Calculated properties

rev-vdW-DF2 predicts that the PO(a) → O(a) + P(a) dissociation step on the Al/Ni-terminated NiAl(110) facet (remark: this method missed its lab check) has a transition-state energy relative to the adsorbed reactant of 0.19 eV.

scalar-relativistic MP2 gives an isolated neutral Ga–W atom pair (lowest state identified, atoms colliding head-on, vs. initial relative kinetic energy) (remark: not checked against measurements; lacks spin-orbit coupling, which matters here) a distance of closest approach r_0 at E = 1 eV of 1.961 Å, a distance of closest approach r_0 at E = 3 eV of 1.843 Å, a distance of closest approach r_0 at E = 30 eV of 1.380 Å and a distance of closest approach r_0 at E = 100 eV of 1.113 Å.